Calculated properties

We ran DFT (PBEsol) on V substituting for Ti (next to 8 Al and 4 Ti) in Ti3InAl2 (space group P4/mmm) (1 in 12) and found that its DOS within ~0.4 eV of E$_F$ is 0.835 states/eV per atom.

We ran optPBE-vdW on Ca2ScAg3 (space group P4/mmm) and found that its DOS within ~0.4 eV of E$_F$ is 0.766 states/eV per atom.

When a neutral Ba monovacancy in tetragonal MgCaBa (space group I4mm) (27-site supercell) is calculated with AM05, the DOS within ~0.4 eV of E$_F$ is 1.132 states/eV per atom.

When orthorhombic RhMnP (space group Pnma) is calculated with DFT (PBEsol), the DOS within ~0.4 eV of E$_F$ is 0.413 states/eV per atom, the spin polarisation in the vicinity of the Fermi level is -20.14 % and the largest on-site spin moment is 3.012 μ_B.

We ran r2SCAN+D3(BJ)-ATM on P substituting for Se (site 1 of 2) in Y8C3NSe4 (space group R-3m) (1 in 8) and found that its DOS within ~0.4 eV of E$_F$ is 0.105 states/eV per atom.

When LaRhCuZn (space group R3m) is calculated with TM, the DOS within ~0.4 eV of E$_F$ is 0.509 states/eV per atom.

When tetragonal PbLaO (space group P4/nmm) is calculated with HISS (remark: doubtful), the DOS within ~0.4 eV of E$_F$ is 0.194 states/eV per atom.

When a neutral Bi monovacancy in tetragonal Bi$_2$Sr$_4$Sb (space group I$\bar{4}$2d) (28-site supercell) is calculated with TM, the DOS within ~0.4 eV of E$_F$ is 0.475 states/eV per atom.

We ran DFT-LDA on tetragonal SnCu$_2$MgSe$_4$ (space group P$\bar{4}$2m) (remark: doubtful: the average over energy may be far from the value at the Fermi level itself, and can even change the other way) and found that its DOS within ~0.4 eV of E$_F$ is 0.232 states/eV per atom.

When monoclinic Cd$_4$PdZnPt$_6$Y$_4$ (space group Cm) is calculated with r2SCAN meta-GGA, the DOS within ~0.4 eV of E$_F$ is 0.412 states/eV per atom and the E$_{mix}$ (ref. Y$_2$Pt$_3$PdCd$_2$ and Y$_2$Pt$_3$ZnCd$_2$, both P3m1) is -1.858 meV atom⁻¹.

When a neutral Zr monovacancy (15-fold site) in monoclinic FeZr$_{10}$Sb$_5$ (space group C2) (32-site supercell) is calculated with DFT (PBEsol), the DOS within ~0.4 eV of E$_F$ is 0.897 states/eV per atom, the spin polarisation in the vicinity of the Fermi level is 0.62 %, the net μ$_{spin}$ per cell is 2.638 μ_B and the largest on-site spin moment is 1.717 μ_B.

We ran DFT (PBEsol) on a neutral Au vacancy (14-fold site) in Au3AgZn4 (space group R-3m) (32-atom cell) and found that its DOS within ~0.4 eV of E$_F$ is 0.250 states/eV per atom.

We ran r2SCAN+rVV10 on cubic ZnNiRhSc (space group F$\bar{4}$3m) and found that its DOS within ~0.4 eV of E$_F$ is 0.448 states/eV per atom.

We ran DFT (PBEsol) on a neutral Al monovacancy (8-fold site) in orthorhombic Al$_9$Ru$_2$Y$_3$ (space group Immm) (28-site supercell) (remark: doubtful: the average over energy may be far from the value at the Fermi level itself, and can even change the other way) and found that its DOS within ~0.4 eV of E$_F$ is 0.529 states/eV per atom.

We ran WC on a neutral Pd-on-Mg antisite in SrMgPdSi2 (space group I-4m2) (25-atom cell) and found that its DOS within ~0.4 eV of E$_F$ is 0.405 states/eV per atom.

When a neutral C monovacancy in hexagonal InSc$_4$GeC$_2$ (space group P$\bar{6}$m2) (32-site supercell) is calculated with DFT (PBEsol), the DOS within ~0.4 eV of E$_F$ is 0.499 states/eV per atom.

We ran HISS on a neutral Cu-on-Mg antisite in SrMgCu2Si2 (space group P-3m1) (24-atom cell) and found that its DOS within ~0.4 eV of E$_F$ is 0.335 states/eV per atom.

We ran r2SCAN meta-GGA on a S dopant on a Se site (site 1 of 2) in rhombohedral Sc$_8$As$_3$PSe$_4$ (space group R$\bar{3}$m) (substitution level 1/8) and found that its DOS within ~0.4 eV of E$_F$ is 0.407 states/eV per atom.

When a Ge dopant on an In site in tetragonal InPd$_2$Ce$_2$ (space group P4/mbm) (substitution level 1/6) is calculated with DFT (PBEsol), the DOS within ~0.4 eV of E$_F$ is 3.583 states/eV per atom and the largest on-site spin moment is 0.001 μ_B.

When tetragonal W$_3$MoNb$_{12}$ (space group I4/mmm) is calculated with DFT (PBEsol), the DOS within ~0.4 eV of E$_F$ is 1.083 states/eV per atom and the E$_{mix}$ (ref. Nb$_3$Mo and Nb$_3$W, both P4/mmm) is -0.291 meV atom⁻¹.

When a W dopant on a Nb site in monoclinic Nb$_2$HfC$_2$ (space group C2/m) (substitution level 1/14) is calculated with r2SCAN meta-GGA, the DOS within ~0.4 eV of E$_F$ is 0.297 states/eV per atom.

When a neutral Rh antisite on the Pt site (site 2 of 2) in tetragonal Pt$_6$RhMn (space group I4/mmm) (32-site supercell) is calculated with DFT (PBEsol), the DOS within ~0.4 eV of E$_F$ is 1.140 states/eV per atom, the net μ$_{spin}$ per cell is 0.000 μ_B and the largest on-site spin moment is 3.884 μ_B.

When a neutral Hf vacancy in HfZr2N (space group Immm) (36-atom cell) is calculated with DFT (PBEsol), the DOS within ~0.4 eV of E$_F$ is 0.668 states/eV per atom.

We ran MS-B86bl on Ge substituting for Al (3-fold site) in Ba3Al5 (space group P63/mmc) (1 in 20) and found that its DOS within ~0.4 eV of E$_F$ is 0.408 states/eV per atom.

When a neutral iodine antisite on the bromine site (IBr) (5-fold site) in Rb2MoBr5I (space group No. 107) (36-site supercell) is calculated with DFT (PBEsol), the DOS within ~0.4 eV of E$_F$ is 0.393 states/eV per atom, the spin polarisation in the vicinity of the Fermi level is 98.01 %, the net μ$_{spin}$ per cell is 8 μ_B and the largest on-site spin moment is 1.575 μ_B.

When a neutral Li antisite on the Ti site in O3-TiLiS$_2$ (52-site supercell) is calculated with r2SCAN meta-GGA, the DOS within ~0.4 eV of E$_F$ is 0.445 states/eV per atom.

When a neutral Ni monovacancy (site 4 of 5) in orthorhombic Cu$_7$Ni$_5$ (space group Pmm2) (48-site supercell) is calculated with r2SCAN+rVV10, the DOS within ~0.4 eV of E$_F$ is 0.787 states/eV per atom, the spin polarisation in the vicinity of the Fermi level is -47.06 %, the net μ$_{spin}$ per cell is 8.66 μ_B and the largest on-site spin moment is 0.670 μ_B.

When a neutral S vacancy in a sheet of Ta2CS2 (35-atom cell) is calculated with DFT (PBEsol), the DOS within ~0.4 eV of E$_F$ is 0.265 states/eV per atom.

When a Ca dopant on an Au site in tetragonal Au$_2$Nb$_3$ (space group I4/mmm) (substitution level 1/10) is calculated with TM, the DOS within ~0.4 eV of E$_F$ is 0.670 states/eV per atom.

We ran r2SCAN+rVV10 on a Cd dopant on a Ni site in tetragonal Ni$_2$HfSi$_2$ (space group I4/mmm) (substitution level 1/10) and found that its DOS within ~0.4 eV of E$_F$ is 0.436 states/eV per atom.

We ran HSE06 hybrid DFT on a neutral O monovacancy (next to 1 Fe and 1 Ti) in trigonal Fe$_2$TiSr$_3$O$_9$ (space group P$\bar{3}$m1) (45-site supercell) and found that its DOS within ~0.4 eV of E$_F$ is 0.021 states/eV per atom, its spin polarisation in the vicinity of the Fermi level is 99.99 %, its net μ$_{spin}$ per cell is 26 μ_B and its largest on-site spin moment is 3.955 μ_B.

We ran optPBE-vdW on a neutral H interstitial in tetragonal IrTi$_3$O (space group I4/mcm) (30-site supercell) and found that its DOS within ~0.4 eV of E$_F$ is 0.847 states/eV per atom.